SmZn (Pm-3m)
functional: DFT-r2SCAN
ΔEf: -0.36 eV atom⁻¹

La₂Cu₂Al (P4/mbm)
functional: r²SCAN+rVV10
ΔEf: -0.25 eV atom⁻¹

LaPd₆Si₄ (P6̄m2)
functional: DFT-r2SCAN
ΔEf: -0.79 eV atom⁻¹

KCu₂NbSe₄ (Ama2)
functional: DFT-r2SCAN
ΔEf: -0.87 eV atom⁻¹